First-principles data

amorphous SiO2 with 4.1×10¹⁴ OH/cm², Mo(CO)6 adsorbed on a full inhibitor layer of pivalic acid (bound by tBuCOOH + OH* → C5H9O2* + H2O; 2.8 per nm²), less one molecule per cell,, 1.45 nm² cell by transition-state theory on optB88-vdW//r2SCAN+rVV10 (remark: not checked against measurements; one patch of a glass that a learned potential made; the slab has a lower form; with estimated vibrations) => Arrhenius activation energy of molecular desorption at 250 °C 0.80 eV, log10 of the molecular desorption rate constant in s⁻¹ at 150 °C 6.8, log10 of the molecular desorption rate constant in s⁻¹ at 250 °C 8.7, log10 of the molecular desorption rate constant in s⁻¹ at 350 °C 9.9